SbVTe4 (No. 187) / PBE+D3(BJ) / D_calc: 7.119 g/cm³ / average nearest-neighbor distance ⟨d_NN⟩: 2.864 angstrom / a-axis lattice constant: 3.617 angstrom / c-axis length: 14.06 angstrom / average nearest-neighbor distance at the 3-coordinate Te site: 2.864 angstrom